Simulation summary

r2SCAN run on Nb2P4O15 (space group #4) finished: Pugh's ratio B/G = 1.15, longitudinal sound velocity vL = 5.27 km/s, shear wave velocity = 3.35 km/s, Debye sound velocity vD = 3.68 km/s, θ_Debye = 454 K, minimal lattice thermal conductivity (k_min) = 1.1 W/(m K)
r2SCAN run on Ni3Cu (space group I4/mmm) (remark: metallic, and in good metals electrons carry most of the heat) finished: Pugh's ratio B/G = 2.32, longitudinal sound velocity vL = 5.90 km/s, shear wave velocity = 3.08 km/s, Debye sound velocity vD = 3.45 km/s, θ_Debye = 466 K, minimal lattice thermal conductivity (k_min) = 1.4 W/(m K)
r2SCAN run on Ag4Au3In2 (space group #12) (remark: metallic, and in good metals electrons carry most of the heat) finished: Pugh's ratio B/G = 4.84, longitudinal sound velocity vL = 3.28 km/s, shear wave velocity = 1.32 km/s, Debye sound velocity vD = 1.50 km/s, θ_Debye = 169 K, minimal lattice thermal conductivity (k_min) = 0.48 W/(m K)
r2SCAN run on morinite (NaCa2Al2(PO4)2(OH)F4·2H2O) finished: Pugh's ratio B/G = 1.73, longitudinal sound velocity vL = 7.01 km/s, shear wave velocity = 4.00 km/s, Debye sound velocity vD = 4.45 km/s, θ_Debye = 618 K, minimal lattice thermal conductivity (k_min) = 1.8 W/(m K)